First-principles data

rhombohedral ordered Hf0.4Zr0.6N (space group R-3m, No. 166), uniaxially strained by +1% along [010] by GGA-PBE => density of states within about 0.2 eV of the Fermi energy 0.327 states/eV per atom, total energy per atom referenced to zero strain 1.286 meV/atom, uniaxial normal stress (compression negative) 3.580 GPa